Simulation summary

r²SCAN run on Al substituting for Co at the Σ9 (221)[1-10] symmetric tilt grain boundary in fluorite CoSi2, most stable site, one solute atom per 1.27 nm² finished: minimum Al-Si distance from the solute = 2.42 Å, minimum Al-Co distance from the solute = 2.42 Å, Bader charge of the Al solute = 1.99 e, Voronoi polyhedral volume of the Al solute atom = 14.2 Å3
r²SCAN run on Al substituting for Ti at the (131) twin boundary in C54 TiSi2, most stable site, one solute atom per 0.73 nm², with a the shortest axis and c the longest finished: minimum Al-Si distance from the solute = 2.53 Å, minimum Al-Ti distance from the solute = 2.95 Å, Bader charge of the Al solute = 1.84 e, Voronoi polyhedral volume of the Al solute atom = 14.3 Å3
r²SCAN run on Al on the Mo site at the (114)[1-10] symmetric tilt grain boundary in C11b MoSi2, most stable site, one solute atom per 0.81 nm² finished: minimum Al-Si distance from the solute = 2.48 Å, minimum Al-Mo distance from the solute = 2.95 Å, Bader charge of the Al solute = 1.87 e, Voronoi polyhedral volume of the Al solute atom = 15.5 Å3
r²SCAN run on Al substituting for Ni at the (011) twin boundary in MnP-type NiSi, most stable site, one solute atom per 0.66 nm² finished: minimum Al-Si distance from the solute = 2.49 Å, minimum Al-Ni distance from the solute = 2.50 Å, Bader charge of the Al solute = 2.09 e, Voronoi polyhedral volume of the Al solute atom = 13.5 Å3